One impact of a neutral 35 eV Ar atom on rearranged form of amorphous SiO2 with F (incident along the normal, aimed at a point 0.1 Å from the highest atom, which is F, on a line that passes 0.10 Å from F 0.8 Å above the top and 1.02 Å from Si 0.4 Å below the top, slab at 0 K) was studied in r²SCAN molecular dynamics (remark: one trajectory, not a mean; a learned potential made the glass), where its closest approach of the projectile to any F atom equals 1.44 Å, its closest approach of the projectile to any O atom equals 2.47 Å and its closest approach of the projectile to any Si atom equals 2.56 Å.